Calculated properties

LDA run on Pb2SrCaTe4 (P2/m) finished: effective mass of electrons = 0.18 mₑ
r2SCAN+rVV10 run on V13Cr3 (Amm2) finished: DOS near EF (about ±0.4 eV) = 1.336 states/eV per atom
optB88-vdW run on IrIn6Se2S (P1), substitutional Te impurity at the Se site (5-fold site), 1 in every 6 substituted (remark: doubtful: it includes the strain energy of another functional's geometry) finished: substitution energy E_sub = 0.5 eV
r2SCAN run on Hf3CuGa3 (C2/m) finished: cell parameter a = 9.980 angstrom, unit cell dimension b = 3.965 angstrom, c-axis length = 13.03 angstrom
PBEsol run on LaNi4Cu (F-43m), Ag substituting for Cu, 1 in 4 finished: substitution energy E_sub = -0.2 eV
BEEF-vdW run on chalcopyrite CdSnP2 (I-42d), substitutional Re impurity at the Cd site, 1 in every 10 substituted (remark: doubtful: the moment doesn't fit the electron count, so bands are partly filled on this k-mesh) finished: calculated highest occupied to lowest unoccupied eigenvalue gap = 0.000 eV
r2SCAN run on ordered ZnSn0.5Ge0.5N2 (I-4), substitutional In impurity at the Zn site (site 1 of 2), 1 in every 8 substituted finished: cell parameter a = 4.703 angstrom, c-axis length = 9.230 angstrom, ⟨d⟩ from the doped site to its 4 NNs = 2.145 angstrom, lattice volume change on a per-atom basis = 2.791 %
HSE06 run on ThCuAsO (P4/nmm), (100) facet, 3.9 Å slab (remark: doubtful: it includes the strain energy of another functional's geometry) finished: surface energy γ = 1.1 J m⁻²
MACE-MPA-0 (machine-learned potential) run on ErNiC2 (Amm2), (010) facet, 4.5 Å slab finished: surface energy γ = 2.1 J m⁻²
AM05 run on BaSnZnSb2 (Cc), neutral Sn-on-Zn antisite, 30-atom supercell, referenced to the pure elements (remark: doubtful: it includes the strain energy of another functional's geometry) finished: formation energy = 0.5 eV
LDA run on TaW4S8Se2 (P1) (remark: doubtful: the average over energy may be far from the value at the Fermi level itself, and can even change the other way) finished: DOS near EF (about ±0.4 eV) = 0.246 states/eV per atom
SOGGA run on Mn2AgAuCu2Al2 (P-4m2) (remark: doubtful) finished: DOS near EF (about ±0.4 eV) = 0.348 states/eV per atom, DOS spin polarization near EF = -20.02 %
rev-vdW-DF2 run on ZrTaSn2Se8 (P2/m), neutral Zr interstitial, 36-atom cell, from the pure elements (remark: doubtful: it includes the strain energy of another functional's geometry) finished: formation energy = -2.6 eV
AM05 run on Ba3Sn2O7 (I4/mmm), V substituting for Sn, 1 in 4 finished: calculated largest Eg near the Fermi energy = 1.890 eV, calculated highest occupied to lowest unoccupied eigenvalue gap = 0.000 eV
WC run on Co5Pd (P4/mmm), (110) facet, 7.2 Å slab finished: calculated bandgap = 0.0 eV
r2SCAN run on FrAsSe3 (P21), (100) facet, 14.8 Å slab finished: ionization energy = 4.0 eV
HSE12s run on WCoGe (P-62m) finished: net magnetic moment μ = 0.4 μ_B/atom
PBEsol+U run on CuBiO3 (P21/c), (001) facet, 8.4 Å slab finished: ionization energy = 5.6 eV
SevenNet-l3i5 (machine-learned potential) run on ordered Cs0.5KNa0.5AuAs (Pm) (remark: doubtful: it relaxed to a cell whose proportions differ from the given one's by over 8%) finished: formation enthalpy = -0.5 eV/atom
r2SCAN-L run on Sn2Si6C7Ge (Cm), neutral Sn vacancy (site 2 of 2), 32-atom cell, from the pure elements (remark: doubtful: it includes the strain energy of another functional's geometry) finished: formation energy = 3.4 eV
r2SCAN+D3(BJ)-ATM run on ZrPt2Se4Te2 (P3m1) finished: DOS near EF (about ±0.4 eV) = 0.211 states/eV per atom
PBEsol run on Ag2P2O7 (C2/m), neutral O vacancy (site 2 of 3), 33-atom cell finished: DOS near EF (about ±0.4 eV) = 0.307 states/eV per atom
PBEsol run on CaRuFeSi2 (I-4m2), substitutional Co impurity at the Fe site, 1 in every 5 substituted finished: DOS spin polarization near EF = -25.33 %, net spin magnetic moment per cell = 3.281 μB, maximum spin magnetic moment on a single atom = 0.871 μB
HSE06 run on InAl5As3Sb3 (P3m1), substitutional Pb impurity at the In site, 1 in every 4 substituted (remark: doubtful: it includes the strain energy of another functional's geometry) finished: substitution energy E_sub = 1.6 eV
r2SCAN run on Y6As5Bi (C2/m), neutral O at an interstitial site, 36-atom supercell, referenced to the pure elements finished: formation energy = -1.9 eV
rev-vdW-DF2 run on O1-NiO2 (P-3m1), substitutional Br impurity at the O site, 5.56% Br doping finished: calculated largest Eg near the Fermi energy = 0.639 eV, calculated highest occupied to lowest unoccupied eigenvalue gap = 0.000 eV
r2SCAN run on MoAl2 (Cmcm) finished: DOS near EF (about ±0.2 eV) = 0.272 states/eV per atom
LDA run on Pb5Sn3S4Se4 (Pmm2), substitutional Ga impurity at the Sn site (site 3 of 3), 1 in every 6 substituted (remark: doubtful: it includes the strain energy of another functional's geometry) finished: substitution energy E_sub = 0.2 eV
HSE06 run on ordered InAs0.25Sb0.75 (P-1), neutral Sb-on-As antisite, 32-atom supercell finished: DOS near EF (about ±0.4 eV) = 0.472 states/eV per atom
PBEsol run on Ni8Cu3 (C2/m) finished: formation enthalpy = 0.0 eV/atom
SOGGA run on La3SnSb2 (Immm), neutral vacant Sn site, 30-atom supercell, referenced to the pure elements (remark: doubtful: it includes the strain energy of another functional's geometry) finished: formation energy = 1.3 eV
HSE12s run on ZrIn6 (Fm-3m), neutral vacant In site, 28-atom supercell finished: DOS near EF (about ±0.4 eV) = 0.443 states/eV per atom